{"compound": "orthorhombic C2H7N4NaO2", "space_group": "Pnma", "method": "r²SCAN+rVV10 shifted to the HSE06 gap", "refractive index n (λ → ∞)": 1.62, "optical dielectric constant": 2.61, "refractive index n (λ = 589 nm)": 1.63, "Δn (long-wavelength limit)": 0.193, "589 nm birefringence": 0.207, "Abbe number": 48}
{"compound": "Ag3Bi3TiSe8", "space_group": "R-3m", "method": "r²SCAN+rVV10", "electron effective mass in the ab plane [m0]": 1.8, "electron mass parallel to the c-axis [m0]": 1.4}
{"compound": "monoclinic MgCu2Cs2Br6", "space_group": "C2/m", "method": "r²SCAN+rVV10", "effective mass of holes in the b direction [m0]": 2.9, "effective mass of holes in the a direction [m0]": 2.9}
{"compound": "monoclinic NO4SCl", "space_group": "P21/c", "method": "r²SCAN+rVV10", "Bader partial charge averaged over N sites [e]": 0.94, "Bader partial charge averaged over S sites [e]": 3.58, "Bader partial charge averaged over Cl sites [e]": -0.25, "Bader partial charge averaged over O sites [e]": -1.07}
{"compound": "orthorhombic C4H2F2N2O3", "space_group": "P212121", "method": "r²SCAN+rVV10", "modulus of rigidity [GPa]": 7.5, "elastic modulus [GPa]": 19.5, "Poisson's ratio": 0.30, "mass density [g/cm3]": 2.04, "bulk modulus −V(∂P/∂V) [GPa]": 13.6, "A_U": 5.9}
{"compound": "cubic Ir2AuTe4", "space_group": "Fd-3m", "method": "r²SCAN+rVV10", "optical absorption per unit volume of a small spherical particle in water between 400 and 700 nm [μm²/μm³]": 12, "optical absorption per unit volume of a small spherical particle in water between 700 and 1350 nm [μm²/μm³]": 5.4}
{"compound": "RbGaUBr6", "space_group": "P-31c", "method": "r²SCAN+U", "unsigned quadrupole coupling constant (QCC) of Ga [MHz]": 1.72, "maximum gallium nuclear quadrupole resonance (NQR) frequency [MHz]": 0.861, "main component V_zz of the EFG tensor at Br [×10²¹ V/m²]": -8.12, "EFG asymmetry parameter η at the Br site": 0.99, "unsigned quadrupole coupling constant (QCC) of Br [MHz]": 60.6, "maximum bromine nuclear quadrupole resonance (NQR) frequency [MHz]": 34.9}
{"compound": "La8Ga2Ge", "space_group": "C2/m", "method": "r2SCAN", "remark": "metallic, and in good metals electrons carry most of the heat", "ratio of bulk to shear moduli (K/G)": 3.16, "speed of longitudinal sound waves [km s⁻¹]": 2.91, "v_t [km s⁻¹]": 1.37, "average acoustic velocity [km s⁻¹]": 1.55, "θ_D [K]": 147, "lower limit of lattice thermal conductivity [W/(m K)]": 0.32}